Computed values

With r²SCAN, we obtain for La3Rh7Pd2 [R-3m, rhombohedral] a hyperbolic window width ΔE of 0.00 eV, a CIELAB chroma of 4, a lightness index L* of 82, an a* of 1, a yellowness (b*) of 4 and a minimum ħω_p over polarizations of 2.67 eV.
With r²SCAN, we obtain for Ca3RhC4 [C2/m, monoclinic] a hyperbolic window width ΔE of 0.00 eV, a CIELAB chroma of 3, a lightness index L* of 60, an a* of -3, a yellowness (b*) of -2 and a minimum ħω_p over polarizations of 2.27 eV.
Calculations on Mn2AgZn9 [P4/mmm, tetragonal] with r²SCAN yield a hyperbolic window width ΔE of 0.00 eV, a CIELAB chroma of 0.0, a lightness index L* of 85.5, an a* of 0.00, a yellowness (b*) of 0.0 and a minimum ħω_p over polarizations of 3.55 eV.
With r2SCAN+rVV10, we obtain for Ga2BiAs [P-4m2] a hyperbolic window width ΔE of 0.00 eV, a CIELAB chroma of 0.0, a lightness index L* of 69, an a* of 0.00, a yellowness (b*) of -0.4 and a solar absorptivity of a planar surface of 58 %.
Calculations on Pd6CuTe [Fm-3m] with r²SCAN yield a hyperbolic window width ΔE of 0.00 eV, a CIELAB chroma of 1, a lightness index L* of 80, an a* of 1, a yellowness (b*) of 0.0 and a minimum ħω_p over polarizations of 3.76 eV.
With r2SCAN+rVV10, we obtain for Sc2Te [Pnma] a hyperbolic window width ΔE of 0.00 eV, a CIELAB chroma of 8, a lightness index L* of 69, an a* of 2, a yellowness (b*) of 8 and a minimum ħω_p over polarizations of 1.09 eV.
Calculations on Sn5SbTe4 [R-3m, rhombohedral] with r2SCAN+rVV10 yield a hyperbolic window width ΔE of 0.00 eV, a CIELAB chroma of 5, a lightness index L* of 88.5, an a* of 4, a yellowness (b*) of -2 and a minimum ħω_p over polarizations of 3.61 eV.
With r²SCAN, we obtain for Ti4Mn3Rh [Pmmm, orthorhombic] a hyperbolic window width ΔE of 0.00 eV, a CIELAB chroma of 2, a lightness index L* of 77, an a* of 2, a yellowness (b*) of 0.0 and a minimum ħω_p over polarizations of 4.05 eV.
Calculations on 1T-TiTe2 with r²SCAN yield a hyperbolic window width ΔE of 0.00 eV, a CIELAB chroma of 2, a lightness index L* of 67, an a* of -1, a yellowness (b*) of -2 and a minimum ħω_p over polarizations of 2.02 eV.
Calculations on MnFeCo2 [Fm-3m] with r²SCAN yield a hyperbolic window width ΔE of 0.00 eV, a CIELAB chroma of 2, a lightness index L* of 80, an a* of 1, a yellowness (b*) of -1 and a minimum ħω_p over polarizations of 3.36 eV.
Calculations on Ti6Re5Sn [Immm, orthorhombic] with r²SCAN yield a hyperbolic window width ΔE of 0.00 eV, a CIELAB chroma of 2, a lightness index L* of 79, an a* of -1, a yellowness (b*) of 2 and a minimum ħω_p over polarizations of 3.01 eV.
Calculations on Ni8Pd3As4 [Fm-3m, cubic] with r²SCAN yield a hyperbolic window width ΔE of 0.00 eV, a CIELAB chroma of 7, a lightness index L* of 77, an a* of 0.00, a yellowness (b*) of 7 and a minimum ħω_p over polarizations of 1.19 eV.
With r²SCAN, we obtain for Fe4Ni5 [I4/mmm] a hyperbolic window width ΔE of 0.00 eV, a CIELAB chroma of 2, a lightness index L* of 83, an a* of -1, a yellowness (b*) of -2 and a minimum ħω_p over polarizations of 6.29 eV.
With r²SCAN, we obtain for MnCo5Ga6 [P4/mmm, tetragonal] a hyperbolic window width ΔE of 0.00 eV, a CIELAB chroma of 4, a lightness index L* of 74.2, an a* of 0.00, a yellowness (b*) of 4 and a minimum ħω_p over polarizations of 2.80 eV.
Calculations on 4H-NbSe2 [P-6m2, hexagonal] with r2SCAN+rVV10 yield a hyperbolic window width ΔE of 0.00 eV, a CIELAB chroma of 6, a lightness index L* of 65, an a* of -2, a yellowness (b*) of -6 and a minimum ħω_p over polarizations of 0.92 eV.
With r2SCAN+rVV10, we obtain for ordered SiTe0.5S0.5 [Pm, monoclinic] a hyperbolic window width ΔE of 0.00 eV, a CIELAB chroma of 4, a lightness index L* of 79, an a* of 1, a yellowness (b*) of 4 and a solar absorptivity of a planar surface of 49 %.
With r²SCAN, we obtain for Hg2SnSiAs4 [I-4, tetragonal] a hyperbolic window width ΔE of 0.00 eV, a CIELAB chroma of 5, a lightness index L* of 70, an a* of 5, a yellowness (b*) of -2 and a solar absorptivity of a planar surface of 57 %.
Calculations on Li3Ir2In3 [R3m, rhombohedral] with r²SCAN yield a hyperbolic window width ΔE of 0.00 eV, a CIELAB chroma of 9, a lightness index L* of 82, an a* of 0.00, a yellowness (b*) of 9 and a minimum ħω_p over polarizations of 4.04 eV.
With r²SCAN, we obtain for Pr3Nd2N4 [P-3m1, trigonal] a hyperbolic window width ΔE of 0.00 eV, a CIELAB chroma of 16, a lightness index L* of 52, an a* of -3, a yellowness (b*) of -16 and a minimum ħω_p over polarizations of 1.26 eV.
With r²SCAN, we obtain for Dy6Ni2Ga [Immm, orthorhombic] a hyperbolic window width ΔE of 0.00 eV, a CIELAB chroma of 4, a lightness index L* of 79, an a* of 1, a yellowness (b*) of 4 and a minimum ħω_p over polarizations of 1.54 eV.
Calculations on Sc2Si [Pnma] with r2SCAN+rVV10 yield a hyperbolic window width ΔE of 0.00 eV, a CIELAB chroma of 2, a lightness index L* of 75, an a* of -2, a yellowness (b*) of -1 and a minimum ħω_p over polarizations of 1.26 eV.
Calculations on ZrTa5C5 [C2/m, monoclinic] with r²SCAN yield a hyperbolic window width ΔE of 0.00 eV, a CIELAB chroma of 3, a lightness index L* of 76, an a* of -2, a yellowness (b*) of 3 and a minimum ħω_p over polarizations of 3.49 eV.
Calculations on PbTaS2 [P-6m2] with r²SCAN yield a hyperbolic window width ΔE of 0.11 eV, a CIELAB chroma of 4, a lightness index L* of 70.3, an a* of -2, a yellowness (b*) of 3 and a minimum ħω_p over polarizations of 2.37 eV.
Calculations on YPdZn [Pnma, orthorhombic] with r²SCAN yield a hyperbolic window width ΔE of 0.00 eV, a CIELAB chroma of 7, a lightness index L* of 79, an a* of 1, a yellowness (b*) of 7 and a minimum ħω_p over polarizations of 2.68 eV.
With r²SCAN, we obtain for Sc5SiSe4 [I4/m, tetragonal] a hyperbolic window width ΔE of 0.00 eV, a CIELAB chroma of 5, a lightness index L* of 62, an a* of -5, a yellowness (b*) of -1 and a minimum ħω_p over polarizations of 3.70 eV.
Calculations on Ti4CN [P21/c] with r2SCAN+rVV10 yield a hyperbolic window width ΔE of 0.00 eV, a CIELAB chroma of 1, a lightness index L* of 73, an a* of 0.00, a yellowness (b*) of 0.0 and a minimum ħω_p over polarizations of 3.33 eV.
With r²SCAN, we obtain for Nb2BC [Cmcm] a hyperbolic window width ΔE of 0.00 eV, a CIELAB chroma of 2, a lightness index L* of 76.4, an a* of -1, a yellowness (b*) of -1 and a minimum ħω_p over polarizations of 4.55 eV.
With r2SCAN+rVV10, we obtain for ZrV2Te4 [C2/m, monoclinic] a hyperbolic window width ΔE of 0.00 eV, a CIELAB chroma of 5, a lightness index L* of 66, an a* of 0.00, a yellowness (b*) of -5 and a solar absorptivity of a planar surface of 61 %.
With r²SCAN, we obtain for Zr5O2 [C2/c, monoclinic] a hyperbolic window width ΔE of 0.00 eV, a CIELAB chroma of 2, a lightness index L* of 76.3, an a* of -1, a yellowness (b*) of 1 and a minimum ħω_p over polarizations of 1.72 eV.
With r2SCAN+rVV10, we obtain for Ti3PtN [Cmcm, orthorhombic] a hyperbolic window width ΔE of 0.00 eV, a CIELAB chroma of 8, a lightness index L* of 79, an a* of -1, a yellowness (b*) of 8 and a minimum ħω_p over polarizations of 2.37 eV.
With r²SCAN, we obtain for La5Ge3 [P63/mcm] a hyperbolic window width ΔE of 0.00 eV, a CIELAB chroma of 1, a lightness index L* of 74, an a* of 0.00, a yellowness (b*) of -1 and a minimum ħω_p over polarizations of 1.66 eV.
Calculations on FeIr5 [Cmmm] with r²SCAN yield a hyperbolic window width ΔE of 0.00 eV, a CIELAB chroma of 1, a lightness index L* of 89.1, an a* of 0.00, a yellowness (b*) of 1 and a minimum ħω_p over polarizations of 4.02 eV.